Computed values

hydroxylated α-cristobalite SiO2(101) (single silanols, 4.9 OH/nm²), band of the Si-O stretch of O bonded to Hf and Si (mixed with the bend of OH bonded to Hf and Si; one mode per cell) at the reacting site after the step O-HfCl3* + N2H4 → O-HfCl2(NHNH2)* + HCl (earlier: HfCl4 binds at O-H and loses Cl as HCl), in-plane cell area of 1.6 nm² by rev-vdW-DF2 (remark: not checked against measurements; the product may have lower forms) -> infrared intensity (per cell, field normal to the surface) 170 km/mol
Si(001)-(2×1):H surface (termination intact outside the sites involved), band of the rock of GeH3 bonded to Ge (mixed with the rock of GeH3 bonded to Si; 2 modes per cell) at the reacting site after the step Ge2H6(g) → GeH3* + GeH3* (at the two atoms of one dimer (bare Si and bare Ge)), in-plane cell area of 2.4 nm² by r2SCAN+rVV10 (remark: not checked against measurements; the product may have lower forms) -> infrared intensity (per cell, field normal to the surface) 0.0 km/mol
β-Si3N4(0001) with 6.0 NH2 and 6.0 NH per nm², band of the antisymmetric N-H stretch of hydrogen-bonded NH2 bonded to Si (one mode per cell) at the reacting site after the step Ru(chd)(CO)3 → Ru(chd)(CO)2* + CO (chd = 1,3-cyclohexadiene), 1.5 nm² cell by DFT (PBEsol) (remark: not checked against measurements; the product may have lower forms) -> infrared intensity (per cell, field normal to the surface) 64 km/mol
bare Rh(111), band of the antisymmetric Rh-O stretch of O bonded to C and three Rh (mixed with the skeletal bend at Rh bonded to O and 9 Rh; the lower in wavenumber of 2 such; one mode per cell) at the reacting site before the step OMe* + H* → MeOH (earlier: MeOH dissociates at a bond to H), 1.0 nm² cell by DFT (PBEsol) (remark: not checked against measurements) -> infrared intensity (per cell, field normal to the surface) 0.1 km/mol